Simulation summary

## ZnO, Zn-site Ag, charge 0, spin 1/2, about C3v symmetry, nucleus: Zn with 4 O at 1.95 to 1.98 Å, 3.23 Å from the atom with the most spin, mean of 3 alike
r2SCAN on HSE06 geometries results
quadrupole coupling constant of ⁶⁷Zn: 2.65 MHz
atomic spin population (Voronoi partitioning): 0.006 electrons

## InGaZnO4 (P2/m, no. 10), Ga-site Cr, Ga and Zn ordered in rows, charge +2, spin 1/2, about Cs symmetry, nucleus: Zn with 4 O at 1.95 to 2.02 Å, 3.31 Å from the atom with the most spin, mean of 2 alike
DD-PBE0 on HSE06 geometries results
quadrupole coupling constant of ⁶⁷Zn: -7.89 MHz
atomic spin population (Voronoi partitioning): 0.002 electrons